tetragonal Sc3Ru2Al (space group P4/mmm); r2SCAN; atomic volume: 17.4 Å3/atom
trigonal MnPuI6 (space group P-31m); r2SCAN+U+rVV10 shifted to the HSE06 gap; RI at 589 nm (polarization ⊥ c): 2.30; c-axis refractive index at 589 nm: 2.07